r2SCAN predicts that Y3Sc6Tl2PbC3 (space group P4/mmm) has a cell volume per atom of 20.4 Å³/atom.